Simulation summary

[r2SCAN+rVV10] HF-adsorbed AlN(10-10) (surface density 4.3 HF nm⁻², no preadsorbed species), removal of one surface atom as AlF3(g), 0.93 nm^2 surface supercell (remark: not checked against measurements; an upper bound): E_rem, lowest value among the sites found, any ligands sourced from the surface = 7.57 eV
[r²SCAN] InGaZnO4 (amorphous, quench rate = 270 K/ps), In atom (bonded to 4 O; to 5 O without the defect; 2.70 Å from the defect) at an O vacancy holding one H (charge +1; as H on metal; the missing O was bonded to 1 In, 1 Ga and 2 Zn; nearest metals Ga at 1.9 Å, Zn at 2.4 Å, Zn at 2.5 Å, In at 2.8 Å and Ga at 3.3 Å) (remark: not checked against measurements; a learned potential made the glass; without the cell's charged background, about 0.2 eV higher per unit of positive charge; with the core hole its sign may differ): initial-state ΔBE(In 1s) vs. the In mean in the defect-free film = 0.52 eV, ΔEB(In 1s, initial state) with respect to the same site in the defect-free cell = 0.51 eV
[PBE0-D3(BJ)/SMD//B3LYP-D4] the aqueous cleavage of the In-O bond of [In(OH)3-OSi(OH)3]⁻ (a cluster model of a silicate of In) by HF, 3 further explicit waters, etchant at 1 mol/L, a path on which the metal first binds the new group (remark: this method missed its lab check; the metal has fewer neighbors than in many solids, so may react far more easily than its film; the metal may hold too few waters; ωB97M-V's barriers on metals are below measured ones; forms with a further bridge, which can be much lower, were left out): ΔG‡ at 25 °C (maximum rise in G from the reactants or any prior minimum) = 29.9 kJ mol⁻¹, common logarithm of the transition-state theory (TST) rate per bond per second in 1 molar etchant at 25 °C = 7.6
[ωB97X-D3(BJ)] gaseous Ir(PH3), name: (phosphine)iridium: Hirshfeld charge q(Ir) = -0.16 e, net charge on coordinated phosphine from Hirshfeld population analysis = 0.16 e, Hirshfeld spin population on the Ir atom = 1.01, Hirshfeld fragment spin of the phosphane ligand = -0.01
[PBEsol ΔSCF on r2SCAN+rVV10 geometries] Mo(110) surface with a 1/2 ML (2×1) oxygen overlayer in threefold sites, C atom (bonded to 2 H and 2 C; one of 2 alike) of intact adsorbed butanal, adsorbed at an areal density of 0.89/nm² (remark: not checked against measurements): core-level C 1s binding-energy shift (relative to C bonded to 2 H and 2 C in gaseous butanal, 1.52 and 1.52 Å from its heavy neighbours, after adding the adsorbate-free surface's work function) = -1.38 eV
[RPBE//rev-vdW-DF2] surface reaction Rh(CH2CHCH2)(ads) + H(ads) → Rh(ads) + CH3CHCH2(ads) on Rh(211) (remark: this method puts whole depositions too far uphill): reaction energy at infinite separation of the adsorbed species = 0.14 eV
[r²SCAN] Zn→Al substitution (Zn in place of Al) at the Σ3 (112)[1-10] symmetric tilt GB in CsCl-structure NiAl, on an Al site at a distance of 1.3 Å from the grain boundary plane, 1 solute atom per 0.80 nm² of boundary (remark: not checked against measurements): segregation energy E_seg (zero: solute substituting in bulk NiAl, negative: bound) = -0.19 eV
[optB88-vdW//r2SCAN+rVV10] methylated a-SiO2 representing SiOCH, with surface densities of 2.8 nm⁻² for Si-CH3 and 1.4 nm⁻² for OH, reaction OH* + BuCCH → C6H9* + H2O (BuCCH = 1-hexyne), simulation cell cross-section 1.45 nm² (remark: not checked against measurements; one patch of a glass that a learned potential made; the slab may have a lower form): reaction energy before product desorption, relative to the separated reactants = -0.17 eV, reaction energy including product desorption, relative to the separated reactants = 0.08 eV, energy of desorption of the volatile product = 0.24 eV
[transition-state theory on optB88-vdW//r2SCAN+rVV10 (no better than guessing on published processes)] bare cubic TaN(100), distorted versus amorphous SiO2 with 4.1 OH per nm², initial uptake of HfI4 with no inhibitor, precursor at 10 Pa (remark: r2SCAN+rVV10 missed its lab check on sticking probabilities; first steps on ideal surfaces, not a film's selectivity; one patch of a glass that a learned potential made; the reference surface relaxed to a lower form; the slab has a lower form; this approach missed its lab check on selectivity; uptake on TaN(100) may be too high): log10 of the uptake rate on TaN(100) over that on SiO2 at 150 °C = 0.0, log10 of the uptake rate on TaN(100) over that on SiO2 at 250 °C = 0.0, log10 of the uptake rate on TaN(100) over that on SiO2 at 350 °C = 0.0
[r2SCAN ΔSCF] alpha-Al2O3 (R-3c), F on O's site next to a vacancy of Al, charge -2, atom: F with 3 Al at 1.87 to 2.09 Å, part of the defect (remark: such values missed their lab check, which had only other elements): ΔEB(F 1s) relative to F_O (q = +1) = -1.37 eV, F 1s BE shift due to initial-state effects, relative to the F-on-O defect at q = +1 = -1.59 eV, final-state contribution to the F 1s core-level shift relative to F on the O site in charge state +1 = 0.22 eV
[RPBE] Σ57 [1-10] symmetric tilt grain boundary on the (774) plane of body-centred cubic W (remark: not checked against measurements): work of separation, W_sep = 4.22 J/m2
[CCSD(T)//PBE0-D3(BJ)] gas-phase reaction AlCl(NH2)2 → AlCl(NH2) + NH2 (remark: not checked against measurements): DH_298 (bond dissociation enthalpy) = 447.0 kJ mol⁻¹